First-principles data

When La6Mg3W4N16 (I-43d, cubic) is calculated with DFT-r2SCAN, the energy of formation is -1.23 eV/atom. We ran DFT-r2SCAN on HfZrCu (I4mm, tetragonal) and found that its energy of formation is -0.14 eV/atom.